First-principles data

According to r2SCAN, MoRh3 on GaAs(001) has an interfacial energy γ of 0.63 J m-2.

According to r²SCAN+rVV10 with HSE06 band edges, monolayer BiOBr on a W(100) electrode (remark: this method failed a lab check: a barrier's change between two contacts, against spectra) has a Schottky barrier to the valence band of 3.825 eV.